optB88-vdW//rev-vdW-DF2 gives RhF6(ad) → RhF5(ad) + F(ad) on Al/Rh-terminated RhAl(110) precovered with C2H5 at 4.0 × 10¹⁴ cm⁻² (in-plane cell area 1.01 nm²) (remark: the same calculation in rev-vdW-DF2 missed its lab check on clean surfaces' barriers; the layer rearranges into a higher form than its reference, and a lower one may exist; any barrier to entering the layer is left out) a transition-state level on the energy profile, with the gas-phase reactant as zero of -7.14 eV. r²SCAN+rVV10 gives the band of the bend of CH bonded to two C and Hf (mixed with the C-C stretch of CH bonded to two C and Hf; umbrella of CH3 bonded to N; the highest in wavenumber of 6 such; 3 modes per cell) at the reacting site before the step O-Hf(C5H5)(NMe2)(OH)* + H2O → O-Hf(C5H5)(OH)2* + HNMe2 (earlier: HfCp(NMe2)3 binds at O-H and loses NMe2 as HNMe2, then H2O replaces the grafted group's NMe2 with OH, releasing HNMe2) on hydroxylated (101) face of α-cristobalite SiO2 with 4.9 OH nm⁻² present as single silanols (in-plane cell area of 1.6 nm²) a participation of the named motion in the band of 45 %.